DFT results

At the r²SCAN level, Cu2CdSiTeSe3 [Cm, monoclinic] shows an electronic permittivity by r2SCAN of 9.11.

According to r²SCAN, Cd3BeTe4 [I-42m, tetragonal] has an electronic permittivity by r2SCAN of 7.44.

At the r²SCAN level, HgIn2O4 [Fd-3m, cubic] shows an electronic permittivity by r2SCAN of 5.59.

According to r²SCAN, Cu2BeGeSe4 [I-4] has an electronic permittivity by r2SCAN of 9.83.